First-principles data

The (71-5) facet of monoclinic NaMnCl4 [C2/c] was studied in r2SCAN+rVV10 (remark: perhaps lowered by a distortion), where its surface energy σ equals 0.2 J/m². Within DFT (r2SCAN), the (100) facet of tetragonal Cu2BeSiTe4 [I-4] is found to have a surface energy σ of 0.6 J/m². The (11-1) surface of Mg2Si2Sb3P [C2] was studied in DFT (r2SCAN), where its surface energy σ equals 0.6 J/m². The (10-2) facet of monoclinic Mg(BrO3)2·H2O [P21/c] was studied in DFT (r2SCAN) (remark: perhaps lowered by a distortion), where its surface energy σ equals 0.2 J/m². Within DFT (r2SCAN), the (107) facet of tetragonal Co4Pd3 [I4/mmm] is found to have a surface energy σ of 1.8 J/m². The (121) facet of monoclinic Sc3MoN4 [P2/c] was studied in DFT (r2SCAN), where its surface energy σ equals 1.5 J/m². Within DFT (r2SCAN), the (100) facet of triclinic Ni7PtSi8 [P-1] (non-spin-polarized) is found to have a surface energy σ of 1.8 J/m². The (103) facet of orthorhombic V5GaC2 [Immm] was studied in r2SCAN+rVV10, where its surface energy σ equals 2.9 J/m².